First-principles data

- fluorite-type PtGa2, using the PtAl2 cell parameters: r²SCAN+SOC density of states within about 0.2 eV of the Fermi level 0.348 states/eV per atom, mean Fermi velocity 10.99 10⁵ m/s
- ScNbSn4 [I422]: optB88-vdW density of states within about 0.2 eV of the Fermi level 0.726 states/eV per atom